First-principles data

At the r2SCAN+rVV10 level, lone niobium atom on a free-standing one-layer 1H-WSe2 membrane with a top-side Se vacancy dimer (at the top of the penetration barrier) (remark: the spin state depends on the k-mesh; the top is a crossing of two electronic states) shows a site-projected moment of Nb (Hirshfeld scheme) of 0.76 Bohr magnetons and a net spin moment of 1 Bohr magnetons.